First-principles data

Compound, System, Functional, Remark, Smallest bonded O–Zr distance [Å], Maximum O–Zr bond length [Å], d(O–Ti_ads) [Å]
hydroxyl-covered monoclinic ZrO₂(001) with a bridging OH density of 7.5 × 10¹⁴ cm⁻², "surface O atom (bonded to 2 Zr, and to Ti of the adsorbate; 0.9 Å below the adsorbate-free surface's top heavy atom; one of 2 alike) beside the adsorbed product of the step O-H* + Ti(OiPr)4 → O-Ti(OiPr)3* + iPrOH, surface coverage 0.93 nm⁻²", r²SCAN+rVV10, the product may have lower forms, 2.07, 2.15, 1.98